Simulation summary

Crystal  Symmetry  Case  Functional  Remark  Result
Mg3Sn5O8  #99  -  r2SCAN  doubtful: it includes the strain energy of another functional's geometry  formation energy per atom -1.76 eV/atom
BaPt4Pd8  #12  neutral Pt antisite on the Pd site (14-fold site), pure-element reservoirs, 26-atom supercell  rMS-RPBEl  doubtful: it includes the strain energy of another functional's geometry  E_form 0.19 eV